DFT results

* Mg2SiO4(001) surface (Fddd, no. 70), 8.1 Å film: HISS (remark: doubtful: it includes the strain energy of another functional's geometry) E_surf 1.26 J/m2
* BaAuIn3(100) surface (I4mm, no. 107), 9.5 Å film: HSE06 (remark: doubtful: it includes the strain energy of another functional's geometry) E_surf 0.67 J/m2
* ilmenite-type ZnSnO3(10-11) surface (R-3, no. 148), 4.4 Å film: vdW-DF-C09 (remark: doubtful: it includes the strain energy of another functional's geometry) E_surf 1.97 J/m2
* Co5Pd3(11-20) surface (R3m, no. 160), 5.2 Å film: r2SCAN E_surf 1.88 J/m2
* RbCoBiCl6(11-20) surface (P312, no. 149), 13.4 Å film: r2SCAN E_surf 0.15 J/m2
* TiV2Si6(001) surface (C222, no. 21), 12.8 Å film: SevenNet-l3i5 (machine-learned potential) E_surf 1.94 J/m2
* AgGa2AsSe2(100) surface (I-4m2, no. 119), 10.0 Å film: WC (remark: doubtful: it includes the strain energy of another functional's geometry) E_surf 0.51 J/m2
* RbK2Bi(11-20) surface (P-6m2, no. 187), 15.4 Å film: WC (remark: doubtful: it includes the strain energy of another functional's geometry) E_surf 0.31 J/m2
* beta-SrHN(010) surface, 9.7 Å film: r2SCAN E_surf 0.85 J/m2
* Nb4Rh(0001) surface (R-3m, no. 166), 13.8 Å film: PBEsol E_surf 3.36 J/m2
* IrSi(010) surface (P2_1/c, no. 14), 6.8 Å film: r2SCAN+SOC (remark: doubtful: it includes the strain energy of another functional's geometry) E_surf 2.08 J/m2
* ordered Cs1.5Rb0.5KSb(11-20) surface (P3m1, no. 156), 9.2 Å film: HSE06 (remark: doubtful: it includes the strain energy of another functional's geometry) E_surf 0.23 J/m2
* rhombohedral BaBiO3(10-10) surface, 7.1 Å film: r2SCAN E_surf 0.72 J/m2
* NiBi(100) surface (Cmcm, no. 63), 5.5 Å film: MS-PBEl (remark: doubtful: it includes the strain energy of another functional's geometry) E_surf 0.79 J/m2
* MgLa2Al(110) surface (P4/mmm, no. 123), 10.7 Å film: r2SCAN+D3(BJ)-ATM E_surf 0.97 J/m2
* TaWMoSi6(110) surface (I4mm, no. 107), 4.5 Å film: PET-MAD-S 1.6 (machine-learned potential) E_surf 2.20 J/m2
* YFeIrSi2(100) surface (I-4m2, no. 119), 4.0 Å film: r2SCAN E_surf 1.89 J/m2
* Sc3RuPt2(10-10) surface (P-3m1, no. 164), 7.9 Å film: HSE06 (remark: doubtful: it includes the strain energy of another functional's geometry) E_surf 1.74 J/m2
* KBiS2(10-10) surface (P-3m1, no. 164), 10.5 Å film: r2SCAN E_surf 0.34 J/m2
* PtPd4Cu4(110) surface (I4/mmm, no. 139), 11.4 Å film: PET-OMat-S (machine-learned potential) E_surf 1.48 J/m2
* ordered HfSb0.5As0.25P0.25(11-20) surface (P-3m1, no. 164), 5.7 Å film: PBEsol E_surf 1.67 J/m2
* KLaS2(11-20) surface (R-3m, no. 166), 12.7 Å film: PBEsol+D3(BJ) (remark: doubtful: it includes the strain energy of another functional's geometry) E_surf 0.92 J/m2
* Mo6Ag (Fmmm), (100) surface, 7.8 Å film: r2SCAN+SOC (remark: doubtful: it includes the strain energy of another functional's geometry) E_surf 2.84 J/m2
* BaInAlTe4(100) surface (P4/nbm, no. 125), 12.8 Å film: SevenNet-l3i5 (machine-learned potential) E_surf 0.11 J/m2